Computed values

Hf6InN [R-3], (11-20) face, slab thickness = 4.2 Å by DFT-HSE06 -> electronic DOS in a window of about ±0.2 eV centered on the Fermi energy 0.640 states/eV per atom